First-principles data

Q: What does AM05 give for InGa₂BP₃Sb [Amm2]?
A: The alloy formation enthalpy from the Amm2 parent compounds In₃BP₃Sb and Ga₃BP₃Sb is 1.067 meV per atom.